Computed values

When the trigonal IrAg$_2$CuAl$_4$ (11$\bar{2}$0) surface (P3m1) (10.5-Å-thick slab) is calculated with GGA-PBEsol (remark: doubtful: the cells may differ in a second way, such as a distortion that only some of them made, so their differences needn't come from the stated change), the density of states N(E) averaged over approximately E$_F$ ± 0.2 eV is 0.355 states/eV per atom.
When the neutral Cu vacancy (V$_\text{Cu}$) (next to 1 Au, 1 Cu and 6 Sn) in trigonal CoAu$_2$Cu$_3$Sn$_6$ (P3m1) (vs. pure elements, 36 atoms/cell) is calculated with GGA-PBEsol, the E$_f$ is 0.36 eV.
When Al substituting for V in CaV2O5 (Pmmn) (1 in 8) is calculated with r²SCAN, the substitutional energy is -0.44 eV.
When the neutral Si vacancy (V$_\text{Si}$) (5-fold site) in tetragonal Ba$_2$Al$_4$Si$_3$Ge (P$\bar{4}$m2) (supercell size: 30 atoms) is calculated with r2SCAN+SOC, the density of states N(E) averaged over approximately E$_F$ ± 0.4 eV is 0.347 states/eV per atom.
We ran DD-RSH-CAM on Sn on the As site (Sn$_\text{As}$) in hexagonal Rb$_2$NaAs (P6$_3$/mmc) (site fraction 1/8) (remark: doubtful: the cells may be in different spin or electronic states, so their differences needn't come from the stated change) and found that its computed largest gap near E$_F$ is 0.720 eV, its computed occupied-unoccupied gap is 0.720 eV and its largest local spin magnetic moment μ$_{spin}$ is 0.494 Bohr magnetons.
When the neutral Ba vacancy (V$_\text{Ba}$) in tetragonal BaCoSi (P4/nmm) (supercell size: 24 atoms) is calculated with GGA-PBEsol, the average nearest-neighbor outward relaxation at the defect site is -0.001 Å and the maximum atomic displacement in the host lattice is 0.059 Å.
When the neutral N interstitial (N$_\text{i}$) in tetragonal Co$_3$Ga$_2$Al (P4/mmm) (supercell size: 24 atoms) is calculated with GGA-PBEsol, the density of states N(E) averaged over approximately E$_F$ ± 0.4 eV is 0.558 states/eV per atom, the spin polarization ratio near the Fermi energy is 9.18 %, the total spin moment m$_s$ of the cell is 3.975 Bohr magnetons and the largest local spin magnetic moment μ$_{spin}$ is 0.593 Bohr magnetons.
We ran HSE on the (010) surface of AgGaTe2 (P21/c) (4.1 Å film) and found that its computed smallest direct gap is 2.630 eV. Measurements on bulk AgGaTe2 (chalcopyrite, I-42d) find a band gap of 1.32 eV (298 K, direct).